Simulation summary

V₂BiInO₈ (I4̄) (1/1 superlattice) was studied in r2SCAN, where its directionally averaged hole effective mass (harmonic mean) equals 3.608 mₑ and its median optical excitation energy equals 6.025 eV.

antifluorite magnesium methanide was studied in r2SCAN, where its heat of formation equals 0.13 eV atom⁻¹.

V2SnSb (Pmmm) (1 + 1 superlattice) was studied in PBEsol, where its heat of formation equals -0.16 eV atom⁻¹.

GaTa₃ (Cmcm) was studied in PET-OMAD-S (machine-learned potential), where its Debye temperature from elastic constants equals 278.0 K.

Within r2SCAN, NiMnS₂ (P4̄m2) is found to have a DOS within ~0.4 eV of EF of 0.601 states/eV per atom.

Mg2ZnAs2 (P3m1) was studied in PBEsol, where its photon energy at which the absorption coefficient reaches 10 μm⁻¹ equals 1.767 eV, its reflectivity R(λ = 589 nm) equals 44.14 %, its real refractive index (589 nm) equals 4.714, its k at 589 nm equals 1.052, its real refractive index (193 nm) equals 0.892 and its k at 193 nm equals 2.464.

Within PBEsol, ordered Hf₀.₅Zr₀.₅O₂ (P2₁) (4/4 superlattice) is found to have a calculated energy gap of 3.51 eV.

PtPdCoFe₃ (P2/m) (2/2 superlattice) was studied in PBEsol, where its average distance between Pd and its 13 nearest neighbours equals 2.685 Å and its average distance between Pt and its 13 nearest neighbours equals 2.690 Å.